Crystal & Symmetry & System & Functional & Result \\
\hline
Re3NbS5Se3 & P3m1 & - & rev-vdW-DF2 & V/N 19.1 Å³/atom \\
NiAg11Sn3Sb (nickel silver tin antimonide) & Pm, No. 6 & - & MACE-MPA-0 (machine-learned potential) & isotropic shear modulus μ (Hill approximation) 17.28 GPa; E_Hill 47.78 GPa; Poisson's ratio from the Hill-averaged bulk and shear moduli 0.383; longitudinal sound velocity v_l (polycrystalline) 3.111 km s⁻¹; v_t (polycrystal) 1.356 km s⁻¹; Debye temperature Θ_D from the average sound velocity 170.8 K \\
Zn2STe & P3m1 & +2.25% shear strain between [1-100] and [11-20] & GGA-PBE & directional harmonic mean hole mass ⟨1/m_h*⟩⁻¹ 0.220 m₀; E(ε) − E(0) 0.997 meV per atom; shear component of the stress tensor 0.578 GPa \\
K5LiSe3 & P-62m & - & PET-OMat-S (machine-learned potential) & formation energy -1.01 eV atom⁻¹ \\
SrSnO3 (strontium stannate) & R-3, No. 148 & -3% uniaxial strain along [0001], other dimensions held & GGA-PBEsol & ⟨d_NN⟩ 2.129 Å; minimum first-shell coordination distance d_min of Sn 2.063 Å; d_max from Sn to its first coordination shell 2.123 Å \\
La2CoIn5Ga5 & I-4m2 & - & LDA & DOS near E_F (about ±0.4 eV) 0.402 states/eV per atom \\
AlAs (aluminum arsenide) & - & +0.5% biaxial strain in the (001) plane & GFN1-xTB (tight binding) & E(ε) − E(0) 0.246 meV per atom; mean in-plane stress (negative in compression) 0.363 GPa \\
Al3P2As & P3m1 & - & GFN1-xTB (tight binding) & elastic stiffness coefficient c44 29.73 GPa; Poisson's ratio from the Hill-averaged bulk and shear moduli 0.287; empirical-model Hv 5.200 GPa; longitudinal sound velocity v_l (polycrystalline) 6.407 km s⁻¹; v_t (polycrystal) 3.501 km s⁻¹; Debye temperature Θ_D from the average sound velocity 418.3 K \\